Computed values

## C20H26CuN4O8 (space group P-1)
r2SCAN+rVV10 results
hole mass (along a): 1.3 m_e

## C12H16INO2S (space group P2_1)
r2SCAN+rVV10 results
hole mass (at 2° from [101]): 9.9 m_e
hole mass (along b): 18 m_e

## Sr2PtTiO6 (space group P21/c)
r²SCAN results
hole mass (at 3° from a): 2.5 m_e
hole mass (along b): 2.5 m_e
hole mass (at 3° from the normal to the ab plane): 3.5 m_e

## BaCeCrN4 (space group P2_1/m)
r²SCAN results
hole mass (at 3° from [101]): 1.6 m_e
hole mass (along b): 2.0 m_e
hole mass (at 11° from [10−1]): 23 m_e

## NaAg2(HF2)F2 (space group Fmm2)
r²SCAN results
hole mass (along c): 1.1 m_e
hole mass (along a): 3.0 m_e
hole mass (along b): 48 m_e

## SrYAgS3 (space group Pnma)
r²SCAN results
hole mass (along b): 0.46 m_e
hole mass (along c): 2.9 m_e
hole mass (along a): 3.3 m_e

## K2PmTbO4 (space group P2/m)
r²SCAN results
hole mass (at 3° from a): 1.7 m_e
hole mass (along b): 1.9 m_e
hole mass (at 3° from the normal to the ab plane): 7.0 m_e

## C12H9O3PSe (space group R3c)
r2SCAN+rVV10 results
hole mass (in the ab plane): 26 m_e
hole mass (along c): 2.5 m_e